A Ga atom (bonded to 5 O; to 4 O without the defect; 3.37 Å from the defect) at an O vacancy (charge +2; the missing O was bonded to 2 Ga and 1 Zn; nearest metals Zn at 1.5 Å, Ga at 2.1 Å, Ga at 2.9 Å, Zn at 3.1 Å and Ga at 3.3 Å) in amorphous GaZnO_x (Ga/Zn = 1/1) was studied in r²SCAN (remark: such values missed their lab check; a learned potential made the glass; includes a lasting rearrangement of the glass), where its NQCC C_Q for Ga-71 equals 19.3 MHz and its η (EFG) equals 0.37. A Ca–F defect pair (Ca_Al–F_O) in sapphire (Al2O3) (charge -1, spin 1/2, about C1 symmetry, nucleus: Ca with 5 O at 2.08 to 2.36 Å and 1 F at 2.09 Å, part of the defect, 3.23 Å from the atom with the most spin) was studied in DD-PBE0 on HSE06 geometries (remark: this charge is never the stable one; the isotropic part lacks core polarization), where its ⁴³Ca Fermi contact coupling equals -46.3 MHz and its anisotropic ⁴³Ca hyperfine constant b (A∥ = a + 2b) equals -3.86 MHz. Within r²SCAN ΔSCF on HSE06 geometries, a Ge atom (bonded to 1 Si at 2.40 Å and 2 Ge at 2.52 to 2.54 Å; 0.0 Å from the defect's centre; 0.3 Å into the Si0.25Ge0.75 from the interface) at a Ge dangling bond (backed by two Ge and one Si) (charge -1; 0.3 Å into the Si0.25Ge0.75 from the interface) in a stack of SiO2/Si0.25Ge0.75(001) with the substrate at its relaxed lattice constant (remark: atoms' shifts narrowly missed their lab check; one small model of the interface; the alloy is an ordered stand-in) is found to have an EB(Ge 2p) − ⟨EB⟩(Ge 2p inside defect-free Si0.25Ge0.75) of -1.16 eV. the dissociation of MoF4* into MoF3* and F* on the Si-terminated Mo3Si(110) surface precovered with 17.7 Si atoms/nm² (periodic surface cell of 1.35 square nanometres) was studied in r²SCAN+rVV10//rev-vdW-DF2 (remark: the same calculation in rev-vdW-DF2 missed its lab check on clean surfaces' barriers; an adsorbed state may be short-lived; the surface itself rearranges; the search may have missed a lower arrangement of the layer; no saddle, as the path falls straight to the products; the top lies below the separated reactants or products), where its energy at the proposed path's maximum minus that of the non-interacting adsorbed products equals 1.34 eV. Within r²SCAN+rVV10//rev-vdW-DF2, BH2N(C(CH3)(NCH(CH3)2))(CH(CH3)2)* → iPr-amd* + BH2* on Cu(111) (iPr-amd: N,N'-diisopropylacetamidinate) (remark: the same calculation in rev-vdW-DF2 missed its lab check; a lower, chelated state may have been missed) is found to have an activation energy from the adsorbed reactant of 1.15 eV. layered hexagonal (held flat) ZnO with Li on 25% of the cation sites and Al on 25% of the cation sites (stress-free, one quasi-random Zn24Li12Al12O48 cell) was studied in r²SCAN+rVV10 (remark: not checked against measurements), where its a-axis lattice parameter equals 3.377 Å and its cell length c equals 4.200 Å. A free-standing 1.07 nm diameter [2-1-10] nanowire of Si2Ta in P6_222, #180 (Ta10Si20 per period, 30 atoms in total) was studied in PBEsol + non-self-consistent spin-orbit coupling on rescaled r²SCAN geometries (remark: partly reconstructed from the ideal cut; functionals differ widely on its moments), where its Fermi-level DOS per atom equals 0.666 states/(eV atom). Within HSE, Pt on Ti's site in rutile TiO2 in P42/mnm (charge +1, spin 1/2, about C1 symmetry, nucleus: O with 1 Pt at 1.97 Å and 2 Ti at 1.98 Å, 2.76 Å from the atom with the most spin) is found to have an isotropic ¹⁷O hyperfine constant A_iso of -0.55 MHz, an anisotropic ¹⁷O hyperfine coupling constant b (A∥ = a + 2b) of -3.79 MHz, a ¹⁷O CQ of -7.06 MHz, a quadrupole asymmetry parameter of 0.40, a spin-up minus spin-down electron count in the atom's Voronoi cell of 0.020 electrons and a PAW-sphere p spin population of the atom of 0.015 electrons. Within DD-RSH-CAM, Y-site Sc (Sc_Y) in rhombohedral FOY in R-3m, #166 (remark: this charge state isn't settled) is found to have a closest scandium–oxygen distance, charge state -2 of 2.01 Å, a Sc dopant offset from the lattice site at q = -2 of 0.17 Å, a closest scandium–oxygen distance, charge state -3 of 2.02 Å, a Sc dopant offset from the lattice site at q = -3 of 0.17 Å, a closest scandium–oxygen distance, charge state -4 of 2.02 Å and a Sc dopant offset from the lattice site at q = -4 of 0.15 Å. Within HSE06 ΔSCF on r²SCAN+rVV10 geometries, a C atom (bonded to 3 H and C; one of 3 alike) of intact adsorbed tBuCOOH on amorphous HfO2 with 6.7 OH per nm² (coverage 0.84 per nm²) (remark: not checked against measurements; one small patch, and a learned potential made the glass; at best metastable, as a reacted form is lower) is found to have a core-level C 1s binding-energy shift (relative to C bonded to 3 H and C in gaseous tBuCOOH, a mean over 3 such atoms) of -0.94 eV. RuSi in Pm-3m, #221 (relaxed [100] tensile loading at a fixed hydrostatic pressure of −2 GPa, stress and strain measured from equilibrium at that pressure) was studied in GGA-PBEsol (remark: past the first instability in r2SCAN), where its true tensile stress at 8.8% strain equals 27.0 GPa, its true tensile stress at 10% strain equals 27.1 GPa and its true tensile stress at 12.5% strain equals 26.4 GPa. A Cl–Zn defect pair (Cl_O–Zn_Ga) in monoclinic Ga2O3 (charge +1, spin 1/2, on the Ga site with 4 O at a mean 1.84 Å and the O site with 3 Ga at a mean 1.91 Å, about C1 symmetry, nucleus: Ga with 4 O at 1.82 to 1.88 Å, 3.12 Å from the atom with the most spin) was studied in PBEsol on HSE06 geometries, where its ⁶⁹Ga quadrupolar coupling constant CQ equals 20.5 MHz and its spin-up minus spin-down electron count in the atom's Voronoi cell equals -0.002 electrons. Within HSE06 ΔSCF on r²SCAN+rVV10 geometries, a C atom (bonded to O and W, and to O of the surface) of intact adsorbed W(CO)6 on bare m-ZrO2(-111) surface (at a coverage of 0.75/nm²) (remark: its lab check passed, but had no case like this; less sure, as electrons probably drifted into a level that the hole pulls down) is found to have a C 1s BE (vs. E_vac of the adsorbate-free surface, one-point calibration to experiment) of 292.38 eV. Within DD-r²SCAN, a P–C defect pair (P_C–C_i) in 4H-CSi (C k-site, spin moment 0 μB at q = +3, 1 μB at q = +2, not the ground-state structure at q = +3 but a metastable one) (remark: it has rearranged away from the named sites; the pair isn't bound at some charges; the carrier changes its orbital on the way; one vibration describes it poorly; such barriers missed their lab check, and real ones can be far lower) is found to have a nonradiative electron capture barrier in the Marcus approximation, charge state +3 before capture of 1.74 eV, a ΔEb for hole capture, q = +2 (classical, from potential energy curves along the configuration coordinate) of 0.07 eV and a Marcus hole-capture barrier, q = +2 of 0.03 eV. Within HSE, interstitial Au in Dy2O3 in Ia-3 (with the pure elements as reservoirs) (remark: a lower state may be missing; the guest's 4f shell is frozen; not checked against measurements) is found to have an energy of defect formation with the Fermi level at the gap centre of 4.68 eV, a q minimizing the formation energy E_f(q) at EF = Eg/2 above the VBM of 1 e, a defect formation energy at the valence band maximum (q = +4) of -0.47 eV, a defect formation energy at the valence band maximum (q = +3) of -0.38 eV, a defect formation energy at the valence band maximum (q = +1) of 1.95 eV and a defect formation energy at the valence band maximum (q = -1) of 8.72 eV. Within r²SCAN+rVV10 on rev-vdW-DF2 geometries, an ordered monolayer of the silanetriol C12H28O3Si (O-H* + R-Si(OH)3 → O-Si(OH)2R* + H2O, R = dodecyl) on hydroxylated rutile SnO2(110), with 4.7 terminal OH and 4.7 bridging OH per nm² (surface density 3.11 molecules per nm², 2 in each cell) (remark: not checked against measurements; sensitive to the slab's thickness; the silanes aren't cross-linked) is found to have a per-molecule reaction energy ΔEr (from the uncoated surface and gaseous reactant, ΔEr < 0 favorable) of -1.47 eV. Within RPBE on rescaled r²SCAN geometries, an additional F atom in a-W4N (without zero-point correction, top of the lowest-barrier long-range migration path in one cell, tungsten neighbors at 2.03, 2.05 and 2.38 Å) (remark: not checked against measurements; the glass itself settled at a site, which makes this unsure; a most stable site has a host atom moved to another place, and a lower one may have been missed; for H in metallic glasses such barriers are mostly above the measured ones; a learned potential made the glass) is found to have a diffusion barrier of 2.14 eV. Within ωB97X-D3(BJ), gaseous Ga(C2H5)I2 is found to have a permanent dipole moment of 2.36 D. The etch step (*O)3Si(OSi(CH3)3) + HF(g) + NH3(g) → (*O)2SiF(OSi(CH3)3) + *OH + NH3(g) (HF breaking the Si-O back bond, with NH3 as the proton's relay) on trimethylsilylated amorphous SiO2 (2.1 OSi(CH3)3 nm⁻², 2.1 OH nm⁻²) (Si site, reactant r(Si-O) = 1.59, 1.61, 1.65, 1.65 Å, rupture of the 1.61 Å bond, A_cell = 1.45 nm²) was studied in HSE06-D3(BJ)//r²SCAN+rVV10 (remark: r2SCAN+rVV10 missed its lab check on barriers; one patch of a glass that a learned potential made; one site of one small amorphous model), where its energy barrier from the adsorbed reactants to the transition state equals 0.96 eV, its relative TS energy (separated reactants = 0) equals -0.44 eV and its E(TS) − E(adsorbed products) equals 0.27 eV. the second saddle point along the path for aqueous-phase Si–N cleavage by H2F3⁻ in a Si(OH)3–NHSi(OH)3 cluster representing silicon nitride (3 further explicit waters, etchant at 1 mol/L, associative path; at this point: Si-N breaks and H transfer) was studied in ωB97M-V/SMD//B3LYP-D4, where its Wiberg bond index of the Si–N bond to the leaving group equals 0.10, its net atomic charge of the silicon centre from intrinsic atomic orbitals equals 1.98 e and its q_IAO(leaving N) equals -1.04 e. Within LAK on r²SCAN geometries, a Ga atom (bonded to 5 O at 1.81 to 2.35 Å) in amorphous In-Ga-Zn oxide (In:Ga:Zn = 1:3:2) (defect-free, quenched sample 6) (remark: such values missed their lab check; a learned potential made the glass; the sign means little, as η is near 1) is found to have a NQCC C_Q for Ga-71 of -19.3 MHz. Within RPBE on rescaled r²SCAN geometries, a free-standing 1.39 nm thick (0001) film of Ti in P63/mmc (6 atomic layers, 300 K, current along [11-20]) (remark: not checked against measurements; functionals differ widely on its moments) is found to have a Sharvin conductance per width GSh/W at a Fermi-level offset of -0.2 eV of 10.9 G₀/nm, a Sharvin conductance per width GSh/W at a Fermi-level offset of -0.1 eV of 10.1 G₀/nm, a Sharvin conductance per width GSh/W at a Fermi-level offset of +0.1 eV of 13.9 G₀/nm and a Sharvin conductance per width GSh/W at a Fermi-level offset of +0.2 eV of 18.3 G₀/nm. Within r²SCAN, an In atom (bonded to 5 O; 2.86 Å from the defect) at an O vacancy holding two H (charge +2; as one H on metal and a hydroxyl; the missing O was bonded to 3 In; nearest metals In at 1.9 Å, In at 2.2 Å, In at 2.7 Å, In at 3.1 Å and In at 3.3 Å) in amorphous In-Zn oxide (In:Zn = 5:1) (remark: such values missed their lab check, which had only other elements; a learned potential made the glass) is found to have an indium-115 quadrupolar coupling C_Q of -109 MHz and a η (EFG) of 0.79. Within LAK on r²SCAN geometries, an In atom (bonded to 5 O; to 6 O without the defect; 2.97 Å from the defect) at an O vacancy with two H 2.1 and 4.1 Å away (charge +2; as one H on metal and a hydroxyl; the missing O was bonded to 1 In and 2 Ga; the metals nearest to the vacant site are Ga at 2.4 Å, In at 2.5 Å, Ga at 2.6 Å, In at 3.2 Å and In at 3.3 Å) in In-Ga-Zn oxide (amorphous, 3:2:1 metal atomic ratio) (remark: such values missed their lab check, which had only other elements; a learned potential made the glass) is found to have an indium-115 quadrupolar coupling C_Q of 180 MHz.